DFT results

Crystal, System, Functional, Remark, Kinetic energy of the transmitted H [eV], Share of its energy that the transmitted H keeps [%], Exit angle of the transmitted H (from the normal) [degrees], Scattering angle of the transmitted H (from its incident direction) [degrees]
a-SiO2 with 1.4 free OH/nm², "one impact of a neutral 25 eV H atom, at normal incidence, lateral offsets 0.34 Å from O (0.6 Å down from the top) and 1.46 Å from Si (1.2 Å down from the top), surface at 0 K", r2SCAN molecular dynamics, "not checked against measurements; the slab is thin for this impact; one trajectory, not a mean; a learned potential made the glass", 20.30, 81.2, 48, 48